Calculated properties

With HSE, we obtain for the Li_Si defect in low quartz (SiO2) (16.7% Li doping) a total spin magnetic moment of the cell of 3 μB and a largest atomic spin magnetic moment of 0.652 μB.